Simulation summary

formula, space group, system, theory, theoretical band gap [eV]
Au-Ga compound Au4Ga3, "Fmm2, No. 42", -, DFT-r2SCAN, 0.00
yttrium platinum telluride Y2PtTe, -, "(11-20) film, roughly 10 angstroms thick, using the ordered phase's crystallographic axes, outermost platinum atoms replaced by tin", DFT (LDA), 0.00
Sc-Ta-Ru compound ScTa2Ru, "Immm, No. 71", "(010) slab, t_film = 6.7 Å", HISS, 0.00
iron palladium antimonide FePdSb4, "P21/c, No. 14", "(010) slab, t_film = 9.5 Å", r2SCAN+rVV10, 0.00